| compound | symmetry | method | result |
|---|---|---|---|
| Rh1 Ru1 Y2 | P4/mmm | r²SCAN | ratio of absorption cross-section to particle volume for a small sphere suspended in water at wavelengths of 400 to 700 nm 21 μm²/μm³; ratio of absorption cross-section to particle volume for a small sphere suspended in water at wavelengths of 700 to 1350 nm 7.0 μm²/μm³ |
| B4 Ir3 La2 Rh2 | Fmmm | r²SCAN | mean ε2 over 800–2500 nm (interband only, no Drude term) 24 |
| CsPbF5 | Imma | r²SCAN | n-type DOS effective mass 0.96 m_0; conduction-band effective DOS at 300 K 2.3e+19 per cm³; ΔE to next CB 1.41 eV; hole effective mass 7.9 m_0; valence-band density-of-states effective mass 12 m_0; effective density of states at the valence band edge at 300 K 1.1e+21 per cm³ |
| Ca2 H8 Th1 | Immm | r²SCAN | m$_{e}$* 0.79 m_0 |
| Zr2Ni2Cu2InAl | P-4m2 | r²SCAN | abs(C$_{Q}$) for Cu 6.03 MHz; highest nuclear quadrupole resonance frequency of copper 3.17 MHz; principal EFG component V$_{zz}$ at the Al site 0.10 ×10²¹ V/m²; η of the EFG at Al 0.00; abs(C$_{Q}$) for Al 0.371 MHz; highest nuclear quadrupole resonance frequency of aluminum 0.111 MHz |
| K2AuSbCl6 | P1 | r2SCAN+rVV10 | principal EFG component V$_{zz}$ at the Sb site 4.89 ×10²¹ V/m²; η of the EFG at Sb 0.92; abs(C$_{Q}$) for Sb 64.2 MHz; highest nuclear quadrupole resonance frequency of antimony 17.2 MHz |
| Cu1 P1 Se5 Ti1 | P-1 | r2SCAN+rVV10 | Cu 3d electron count per atom (filled states) 9.7; Cu 3d-band center vs. VBM (occupied states) -2.53 eV; Ti 3d electron count per atom (filled states) 2.7; Ti 3d-band center vs. VBM (occupied states) -2.68 eV; P 3p electron count per atom (filled states) 2.9; Se 4p electron count per atom (filled states) 4.4 |
| Pt4 Sb4 Ti1 Zr2 | I-42m | r²SCAN | average volume of zirconium atoms by Bader partitioning 14.2 Å^3; average volume of titanium atoms by Bader partitioning 10.8 Å^3; average volume of platinum atoms by Bader partitioning 26.2 Å^3; average volume of antimony atoms by Bader partitioning 26.1 Å^3 |
| Ga1 Ru2 Zr1 | Fm-3m | r²SCAN | density of states at the Fermi energy 0.89 per eV per atom |
| La3 Rh4 Sn2 | C2/m | r²SCAN | DOS at E$_{F}$ with SOC 0.51 per eV per atom |
| Ba2RuPtP | P4/nmm | r2SCAN+rVV10 | imaginary part of the interband dielectric function at 0.5 eV 26; imaginary part of the interband dielectric function at 0.75 eV 25; imaginary part of the interband dielectric function at 1 eV 12; imaginary part of the interband dielectric function at 1.25 eV 12; imaginary part of the interband dielectric function at 1.5 eV 11; imaginary part of the interband dielectric function at 2 eV 7.6 |
| C12H19NOZn | P-1 | r2SCAN+rVV10 | bulk elastic modulus 12 GPa |
| Sc2O2Te | P63/mmc | HSE | computed electronic band gap 0.55 eV |
| Br4 I2 Pa1 Tl2 | C2/m | r2SCAN+rVV10 | total magnetic moment per atom 0.11 μ_B/atom |
| La2 Rh3 Ru1 Si4 | P-4m2 | r²SCAN | imaginary part of the interband dielectric function at 3 eV 11; imaginary part of the interband dielectric function at 5 eV 9.2 |
| Ag2 Eu1 K1 Te4 | P4mm | r2SCAN+rVV10 | principal EFG component V$_{zz}$ at the Eu site 2.55 ×10²¹ V/m²; η of the EFG at Eu 0.00; abs(C$_{Q}$) for Eu 55.7 MHz; highest nuclear quadrupole resonance frequency of europium 16.7 MHz |
| Hf4 O12 Pd3 Sr1 | Im-3 | r²SCAN | ratio of bulk to shear moduli (K/G) 2.18; longitudinal acoustic velocity 6.23 km/s; transverse wave speed c$_{T}$ 3.33 km/s; average acoustic velocity 3.72 km/s; Debye temperature T$_{D}$ 482 K; κ$_{L}$,min 1.4 W/(m·K) |
| Cu1 S2 Sc6 Se3 | C2/m | r²SCAN | formation energy -1.66 eV per atom |
| Ba2 Ca1 S4 Sr1 | P2/m | r2SCAN+rVV10 | C$_{44}$ 40.4 GPa; C$_{55}$ 40.6 GPa; C$_{66}$ 30.3 GPa; C$_{15}$ -11.7 GPa; C$_{25}$ 11.7 GPa; C$_{35}$ 0.0 GPa |
| Ag2CuCoO4 | P2/m | r2SCAN+U | mean atomic volume 11.3 Å³ per atom |
| Ta2VSe4 | C2/m | r²SCAN | total magnetic moment per atom 0.00 μ_B/atom |
| Am1 O15 Sr4 Ti5 | C2/m | r2SCAN+U | plasma frequency 0.90 eV; root-mean-square Fermi velocity 1.48 ×10⁵ m/s; product of electrical resistivity ρ and carrier mean free path λ 102 ×10⁻¹⁶ Ω m²; lowest Drude plasma frequency 0.85 eV; maximum plasma frequency 0.99 eV; product of resistivity and electron mean free path along the most favourable axis 71.3 ×10⁻¹⁶ Ω m² |
| Ag1 B2 Ba2 O6 | C2/m | r²SCAN | rigidity modulus 27.2 GPa; E 72.0 GPa; Poisson's ratio σ 0.32; density ρ 5.27 g cm⁻³; bulk modulus 58.6 GPa; universal anisotropy factor A$_{U}$ 1.5 |
| LiAc2Pt4Si3 | P-4m2 | r²SCAN | reflectance (λ = 450 nm) 39 %; reflectance (λ = 550 nm) 48 %; reflectance (λ = 633 nm) 50 %; reflectance (λ = 650 nm) 49 % |
| Au2 Pd3 Y2 | C2/m | r²SCAN | worst-axis ρ$_{0λ}$ 26.2 ×10⁻¹⁶ Ω m² |
| Ce2 Rb3 Te6 U1 | C2/m | r2SCAN+rVV10 | largest sphere-integrated spin magnetic moment 2.82 μB |
| C$_{8}$H$_{10}$Cu$_{2}$I$_{3}$NO$_{2}$ | P-1 | r2SCAN+rVV10 | energy spacing of the two uppermost valence bands 0.35 eV |
| Pd5Pt5Al2 | C2/m | r²SCAN | CIELAB lightness L* 84; CIE a* 1; b* (CIELAB color) 5; colour coordinate C* (CIELAB) 5 |
| C4 Cl17 Gd10 | P-1 | r2SCAN+rVV10 | C$_{11}$ 70.6 GPa; C$_{12}$ 10.5 GPa; C$_{13}$ 16.6 GPa; C$_{22}$ 70.9 GPa; C$_{23}$ 12.4 GPa; C$_{33}$ 53.3 GPa |
| Cu3MgNi4O12 | Im-3 | r2SCAN+U | CIELAB lightness L* 62; CIE a* 9; b* (CIELAB color) -6; colour coordinate C* (CIELAB) 11 |
| Cs3 Ir1 K2 O6 | C2/m | r²SCAN | worst-axis ρ$_{0λ}$ 580 ×10⁻¹⁶ Ω m²; spin polarization of the current 100 % |
| C11H14BrNO3S | P-1 | r2SCAN+rVV10 | average volume of carbon atoms by Bader partitioning 9.5 Å^3; average volume of hydrogen atoms by Bader partitioning 6.4 Å^3; average volume of oxygen atoms by Bader partitioning 17.9 Å^3; average volume of nitrogen atoms by Bader partitioning 13.0 Å^3; average volume of sulfur atoms by Bader partitioning 5.6 Å^3; average volume of bromine atoms by Bader partitioning 37.1 Å^3 |